| Compound | Space group | System | Method | Remark | Result |
|---|---|---|---|---|---|
| titanium tantalum nickel silicide (TiTaNi2Si4) | Pmm2, orthorhombic | - | r2SCAN meta-GGA | - | theoretical band gap 0.00 eV |
| ZrSnTeS3 | - | S-site P (site 1 of 3) in a sheet, on 1 of 18 sublattice sites | r2SCAN meta-GGA | doubtful | work function 5.81 eV |
| Bi2Te2S | P-1 | neutral S vacancy, 30-atom cell, from the pure elements | r2SCAN meta-GGA | doubtful: it includes the strain energy of another functional's geometry | defect formation energy 1.13 eV |
| Zr3GeSi | C2/m, monoclinic | Si-site Sb, on 1 of 6 sublattice sites | GGA-PBEsol | - | substitution energy 0.74 eV |
| strontium zirconium aluminum oxide (Sr2ZrAlO6) | I4/mmm, tetragonal | O-site S, on 1 of 18 sublattice sites | HSE06 hybrid DFT | - | substitution energy 3.31 eV |
| GaAl2As3 | P63mc | (10-10) surface, 10.4 Å film | r2SCAN meta-GGA | - | theoretical band gap 1.59 eV |
| M-type GdTaO4(010) slab | - | 11.0 Å thick layer | CHGNet 0.3.0 (machine-learned potential) | - | surface energy 0.94 J/m² |
| yttrium copper aluminum silicide (Y3CuAl3Si2) | P31m, trigonal | Al-site Cd, on 1 of 9 sublattice sites | r2SCAN meta-GGA | - | lattice constant a 6.931 Å; lattice constant c 4.186 Å; mean distance from the doped site to its 6 nearest neighbours 2.801 Å; change in volume per atom 0.929 % |